crystal	symmetry	case	theory	remark	result
α-quartz SiO$_{2}$	-	Tc$_{\mathrm{Si}}$ defect, charge 0, spin 1/2, about C2 symmetry, nucleus: O with 2 Si at 1.62 Å, 3.5 Å from the atom with the most spin, mean of 2 alike	r²SCAN on HSE06 geometries	the ground state is unsure	oxygen-17 quadrupole coupling constant (QCC) -5.15 MHz; atomic spin population (Voronoi partitioning) 0.000 electrons
MnCl$_{2}$ bulk	R-3m	etch reaction MnCl2(s) + CH3CN(g) → MnCl2(CH3CN)(g)	ωB97M-V//r²SCAN+rVV10	only r2SCAN+rVV10 has a lab check's verdict	ΔE$_{overall}$ per atom removed 1.59 eV
the reaction Mo(C6H6)2* → Mo(C6H6)* + C6H6* on Si-terminated hexagonal MoSi2(10-11)	-	-	rev-vdW-DF2	DFT didn't follow the whole path	Mo-C bond length in the transition state (breaking bond) 2.30 Å; modulus of the imaginary harmonic frequency of the transition structure on a rigid slab 185 cm-1; net adsorbate charge at the transition state from Bader analysis 0.51 e; E$_{ZPE}$(TS) − E$_{ZPE}$(IS) -0.04 eV
bixbyite In$_{2}$O$_{3}$	-	N$_{\mathrm{O}}$-V$_{\mathrm{O}}$ associate, total magnetization (μB): 1 for q = +2, 0 for q = +1, metastable minimum for q = +2	r²SCAN + one-dimensional multiphonon theory with HSE06 coupling	one charge is never the lowest (negative U); other routes probably dominate; such values missed their lab check badly, and real capture can be far faster	σ$_{n}$ (direct multiphonon, 300 K, q = +2) 1.5e-16 cm²
amorphous In-Ga-Zn oxide (In:Ga:Zn = 1:1:4)	-	In atom (bonded to 4 O; to 5 O without the defect; 3.25 Å from the defect) at an O vacancy holding one H (charge -1; as H on metal; the missing O was bonded to 1 Ga and 2 Zn; nearest metals Zn at 1.4 Å, Ga at 1.8 Å, Zn at 2.0 Å, Zn at 3.4 Å and In at 3.6 Å)	HSE06 on r²SCAN geometries	such values missed their lab check, which had only other elements; a learned potential made the glass; it may ionize in a larger cell; metals trap two of the electrons, and in HSE06 such forms are almost never as stable as charge +1	¹¹⁵In NQCC (C_Q) 224 MHz
theta-Al$_{2}$O$_{3}$	-	Mg$_{\mathrm{Al}}$ defect, Al site in a shell of 6 O, mean radius 1.93 Å, charge states 0 and -1 with net moments of 1 μB and 0 μB respectively	HSE06 hybrid DFT	such values missed their lab check	energy of the effective phonon mode at charge 0, 1D configuration coordinate for the 0/-1 transition 49 meV; E$_{rel}$ (q = -1, from the q = 0 geometry) 1.36 eV; S (q = -1, from the q = 0 geometry) 20; energy of the effective phonon mode at charge -1, 1D configuration coordinate for the 0/-1 transition 61 meV; emission bandwidth at 0 K for electron capture by a center of charge 0 0.76 eV
Tm-doped monoclinic HfO$_{2}$ (P21/c) with Tm on 6.25% of cation sites and charge-compensating vacancies on 1.56% of O sites	-	relaxed lattice parameters and positions (zero stress), one Hf$_{30}$Tm$_{2}$O$_{63}$ SQS, no configurational averaging	r2SCAN meta-GGA	not checked against measurements	direction-averaged optical permittivity 4.49
wurtzite AlN	-	Be$_{\mathrm{Al}}$-Ti$_{\mathrm{Al}}$ associate, charge -1, spin 1/2, about Cs symmetry, nucleus: Al with 4 N at 1.88 to 1.90 Å, 2.94 Å from the atom with the most spin, mean of 2 alike	r²SCAN on HSE06 geometries	the sign means little, as η is near 1	aluminum-27 nuclear quadrupole coupling eQV_zz/h -2.47 MHz